DFT results

Formula  Symmetry  Case  Theory  Result  measured
Br<sub>3</sub>Cs<sub>2</sub>I<sub>3</sub>Pb<sub>2</sub>  Cmmm  -  DFT-PBEsol  K<sub>0</sub> 18 GPa  -
InAlN2  I-42d  -  HSE06@PBE  calculated lowest direct band-gap energy E<sub>dir</sub> 2.490 eV  Al0.5In0.5N (alloy, wurtzite, P63mc): optical gap = 2.56 eV (film, sputtered on sapphire, degenerate n-type 10^20-10^21 cm-3, Burstein-Moss shifted)
WPb2  P6222  at 1 GPa  DFT-PBE  lattice constant a 5.545 Å; lattice parameter c 7.619 Å; crystal density 14.69 g/cm^3; mean nearest-neighbour distance 2.989 Å; min. W–1NN distance 2.989 Å; maximum first-shell W–neighbour separation r<sub>max</sub> 3.227 Å  -
Zr4SSeTe6  -  nanosheet  DFT-PBE  density of electronic states g(E) within roughly 0.2 eV on either side of the Fermi level 0.230 states/eV per atom  -